Computed values

We ran MACE-MPA-0 (machine-learned potential) on a neutral vacant O site (Va_{O}) in modified-fluorite ruthenium dioxide (24-atom host supercell, O-rich regime) and found that its formation energy is 3.0 eV.

When a neutral Ga vacancy (site 2 of 3) in GaAlAs2 (Cm) (36-atom cell, from the pure elements) is calculated with DFT (PBEsol) (remark: doubtful), the formation energy is 3.4 eV.